DFT-r2SCAN gives Co₂(BO₃)(CO₃) in P1̄ a net spin moment of 0.00 μB/atom.